Simulation summary

1. gas-phase dissociative ionization e⁻ + SiH(NMe2)2 → SiH(NMe2) + NMe2⁺ + 2 e⁻: CCSD(T)//ωB97X-D3(BJ) (remark: not checked against measurements; a ground state's spin is unsure; the ion is taken intact, though it has a lower isomer) thermochemical threshold at 0 K 11.13 eV